1. Fe₅Co₆Zn [Immm]: r2SCAN states at the Fermi level per eV per atom of its element (Fe 3d) 0.055, states at the Fermi level per eV per atom of its element (Co 3d) 0.087, states at the Fermi level per eV per atom of its element (Zn 3d) 0.006
2. Sr₂YPdO₆ [Fm-3m]: r2SCAN states at the Fermi level per eV per atom of its element (Sr 4d) 0.068, states at the Fermi level per eV per atom of its element (Y 4d) 0.019, states at the Fermi level per eV per atom of its element (Pd 4d) 1.11, states at the Fermi level per eV per atom of its element (O 2p) 0.51